Simulation summary

r2SCAN on HSE06 geometries run on monoclinic ZrO2 (P21/c), complex of a F-on-O substitution and a N-on-O substitution, charge +1, spin 1/2, on the O site with 3 Zr at a mean 2.09 Å and the O site with 3 Zr at a mean 2.09 Å, about C1 symmetry, nucleus: Zr with 6 O at 2.06 to 2.30 Å and 1 N at 2.15 Å, 2.15 Å from the atom with the most spin (remark: this charge is never the stable one; the isotropic part lacks core polarization; in a test radical the isotropic part was over 25% off the all-electron value) finished: anisotropic component (A∥ − A_iso)/2 of the ⁹¹Zr hyperfine tensor = -1.70 MHz